Calculated properties

rev-vdW-DF2 predicts that the reaction Ru(hfac)2(CO)2* → Ru(hfac)2(CO)* + CO* on Ru(0001) precovered with 3.8 CO per nm² (1.59 nm² cell, hfac: hexafluoroacetylacetonate) (remark: this method missed its lab check on clean surfaces' barriers; any barrier to entering the layer is left out) has a transition-state energy referenced to the vapour-phase reactant of -2.70 eV.